rVV10 run on triclinic Al4TeSeS2Br4 [P1, triclinic] finished: hole eff. mass (directional harmonic avg.) = 1.159 m_0, Hill-averaged shear modulus G_H = 8.91 GPa, Young's modulus (Voigt–Reuss–Hill average) = 22.73 GPa, highest Gamma-point phonon wavenumber of the calculated cell = 463.4 cm-1, energy of mixing ΔE_mix (reference states: Al2SeSBr2 and Al2TeSBr2, both in space group P-1) = 4.648 meV/atom, Poisson's ratio from the Hill-averaged bulk and shear moduli = 0.275
PBEsol+D3(BJ)-ATM run on hexagonal CaCdAsH [P63mc, hexagonal] finished: hole eff. mass (directional harmonic avg.) = 0.420 m_0, Hill-averaged shear modulus G_H = 37.00 GPa, Young's modulus (Voigt–Reuss–Hill average) = 91.01 GPa, C11 = 111.0 GPa, C12 = 37.86 GPa
r2SCAN run on rhombohedral ScSbCr2O6 [R3, rhombohedral] (remark: not the ground state; doubtful) finished: hole eff. mass (directional harmonic avg.) = 4.157 m_0
r2SCAN run on orthorhombic ordered K0.75Na0.25Cl [Cmmm, orthorhombic] finished: hole eff. mass (directional harmonic avg.) = 1.639 m_0
vdW-DF2 run on hexagonal SrMgOTe [P63mc, hexagonal] finished: hole eff. mass (directional harmonic avg.) = 0.505 m_0, Hill-averaged shear modulus G_H = 23.05 GPa, Young's modulus (Voigt–Reuss–Hill average) = 58.70 GPa, C11 = 76.35 GPa, C12 = 31.33 GPa
rMGGAC run on rhombohedral CsLi2P [R-3m, rhombohedral] finished: hole eff. mass (directional harmonic avg.) = 0.563 m_0
PBEsol run on orthorhombic ordered Mg0.2Cd0.4Zn0.4Te [Imm2, orthorhombic] finished: hole eff. mass (directional harmonic avg.) = 0.212 m_0, Hill-averaged shear modulus G_H = 16.32 GPa, Young's modulus (Voigt–Reuss–Hill average) = 43.51 GPa, Poisson's ratio from the Hill-averaged bulk and shear moduli = 0.333, longitudinal sound speed in the polycrystalline material = 3.477 km s⁻¹
r2SCAN run on Ti2Ru3P2 [R3m] finished: hole eff. mass (directional harmonic avg.) = 0.339 m_0
r2SCAN run on MgCd2ZnSe4 [Pm] finished: hole eff. mass (directional harmonic avg.) = 0.382 m_0
LDA (VWN) run on hexagonal Na2LiP [P63/mmc, hexagonal] finished: hole eff. mass (directional harmonic avg.) = 0.461 m_0
r2SCAN+D3(BJ)-ATM run on ScAuS2 [P3m1] finished: hole eff. mass (directional harmonic avg.) = 0.438 m_0
SCAN run on tetragonal CaNbNO2 [I4cm, tetragonal] (remark: doubtful) finished: hole eff. mass (directional harmonic avg.) = 0.495 m_0
r2SCAN run on orthorhombic ordered Ga0.5Al0.5P0.25Sb0.75 [Pmm2, orthorhombic] finished: hole eff. mass (directional harmonic avg.) = 0.274 m_0
MS-PBEl run on trigonal ordered Cd0.25Hg0.5Zn0.25S [P3m1, trigonal] finished: hole eff. mass (directional harmonic avg.) = 0.213 m_0
r2SCAN run on orthorhombic Ba3SSe2 [Immm, orthorhombic] finished: hole eff. mass (directional harmonic avg.) = 0.565 m_0
PBEsol run on triclinic ordered Ge2Te0.5Se0.5S2 [P1, triclinic] finished: hole eff. mass (directional harmonic avg.) = 0.915 m_0, Hill-averaged shear modulus G_H = 4.76 GPa, Young's modulus (Voigt–Reuss–Hill average) = 12.21 GPa, highest Gamma-point phonon wavenumber of the calculated cell = 401.2 cm-1, Poisson's ratio from the Hill-averaged bulk and shear moduli = 0.283, longitudinal sound speed in the polycrystalline material = 2.208 km s⁻¹
PBEsol run on cubic Cs2RuZnC6N6 [Fm-3m, cubic] finished: hole eff. mass (directional harmonic avg.) = 1.807 m_0, Hill-averaged shear modulus G_H = 8.31 GPa, Young's modulus (Voigt–Reuss–Hill average) = 23.87 GPa, C11 = 103.6 GPa, C12 = 41.87 GPa
WC run on orthorhombic ordered Mg0.8Zn0.2O [Immm, orthorhombic] finished: hole eff. mass (directional harmonic avg.) = 2.190 m_0, Hill-averaged shear modulus G_H = 111.4 GPa, Young's modulus (Voigt–Reuss–Hill average) = 268.3 GPa, Poisson's ratio from the Hill-averaged bulk and shear moduli = 0.204, longitudinal sound speed in the polycrystalline material = 8.439 km s⁻¹
BEEF-vdW run on monoclinic In2PbI4 [C2/m, monoclinic] finished: hole eff. mass (directional harmonic avg.) = 0.808 m_0
r2SCAN run on orthorhombic Cs2GeP2 [Ibam, orthorhombic] finished: hole eff. mass (directional harmonic avg.) = 0.959 m_0
r2SCAN run on rhombohedral BeZn4SSe4 [R3m, rhombohedral] finished: hole eff. mass (directional harmonic avg.) = 0.374 m_0
LDA run on monoclinic LaLuTa2O8 [C2, monoclinic] finished: hole eff. mass (directional harmonic avg.) = 1.904 m_0
rMGGAC run on orthorhombic GaTaO4 (gallium orthotantalate) [Cmmm, orthorhombic] finished: hole eff. mass (directional harmonic avg.) = 1.736 m_0
PBEsol run on orthorhombic CuAsS2 [Pnma, orthorhombic] finished: hole eff. mass (directional harmonic avg.) = 0.480 m_0, Hill-averaged shear modulus G_H = 31.33 GPa, Young's modulus (Voigt–Reuss–Hill average) = 78.49 GPa, Poisson's ratio from the Hill-averaged bulk and shear moduli = 0.253, longitudinal sound speed in the polycrystalline material = 4.541 km s⁻¹
r2SCAN run on trigonal Sc3InAl2N6 [P3m1, trigonal] finished: hole eff. mass (directional harmonic avg.) = 0.662 m_0
PBEsol+D3 run on trigonal AlAsSiS [P3m1, trigonal] finished: hole eff. mass (directional harmonic avg.) = 0.450 m_0
PBEsol run on Sr2GaNbO6 [I4/m] (remark: doubtful) finished: hole eff. mass (directional harmonic avg.) = 1.683 m_0
mBJ+SOC run on trigonal AgLiZnTe2 [P3m1, trigonal] finished: hole eff. mass (directional harmonic avg.) = 0.391 m_0
N12 run on NaScBi2O6 [R3] finished: hole eff. mass (directional harmonic avg.) = 2.114 m_0
PBEsol run on cubic Au3VSe4 [P-43m, cubic] finished: hole eff. mass (directional harmonic avg.) = 0.372 m_0, Hill-averaged shear modulus G_H = 15.54 GPa, Young's modulus (Voigt–Reuss–Hill average) = 40.75 GPa, C11 = 63.15 GPa, C12 = 22.23 GPa
mBJ run on rhombohedral ordered SnGe1.5Si0.5N4 [R3m, rhombohedral] (remark: doubtful) finished: hole eff. mass (directional harmonic avg.) = 1.614 m_0
r2SCAN-L run on monoclinic YAlN2 [P2/m, monoclinic] finished: hole eff. mass (directional harmonic avg.) = 0.430 m_0